Simulation summary

Si at the Σ5 symmetric tilt grain boundary on the (210) plane with [001] tilt axis in fcc Rh, solute at its minimum-energy site, area per solute 0.81 nm²
functional: r2SCAN meta-GGA
d_min(Si-Rh) at the Si solute: 2.29 Å
net atomic charge of the Si solute (Bader): 1.00 e
Voronoi volume of the Si solute: 13.3 Å^3